Calculated properties

TmPb2SbO6 (C2/c) by r²SCAN => bulk elastic modulus 128 GPa
cobalt distannide (I4/mcm) by r²SCAN => bulk elastic modulus 105 GPa
NaCo2F5 (Cmcm) by r2SCAN+U => bulk elastic modulus 74 GPa
Ba2NH (R-3m) by r²SCAN => bulk elastic modulus 35 GPa